## PdPt₃Si₄Y₂ [P4̄m2]
r2SCAN results
R at λ = 450 nm: 36 %
R at λ = 550 nm: 42 %
R at λ = 633 nm: 48 %
R at λ = 650 nm: 51 %

## Au₄Ca₂In₃ [Cmce]
r2SCAN results
R at λ = 450 nm: 69 %
R at λ = 550 nm: 73 %
R at λ = 633 nm: 75 %
R at λ = 650 nm: 75 %

## Heusler-type trimanganese silicide
r2SCAN results
R at λ = 450 nm: 52 %
R at λ = 550 nm: 45 %
R at λ = 633 nm: 42 %
R at λ = 650 nm: 42 %

## CuFeS4 [P2/m]
r2SCAN results
R at λ = 450 nm: 34 %
R at λ = 550 nm: 33 %
R at λ = 633 nm: 35 %
R at λ = 650 nm: 35 %

## Pt₂SrTiZn [I4̄m2]
r2SCAN results
R at λ = 450 nm: 52 %
R at λ = 550 nm: 42 %
R at λ = 633 nm: 49 %
R at λ = 650 nm: 50 %

## Ag₃Se₆SnY₂ [C2/m]
r2SCAN results
R at λ = 450 nm: 33 %
R at λ = 550 nm: 29 %
R at λ = 633 nm: 28 %
R at λ = 650 nm: 27 %

## Pt3Sb2S2 [I213]
r2SCAN results
R at λ = 450 nm: 42 %
R at λ = 550 nm: 50 %
R at λ = 633 nm: 53 %
R at λ = 650 nm: 54 %

## CuPd₂Sr₂ [Immm]
r2SCAN results
R at λ = 450 nm: 43 %
R at λ = 550 nm: 44 %
R at λ = 633 nm: 48 %
R at λ = 650 nm: 48 %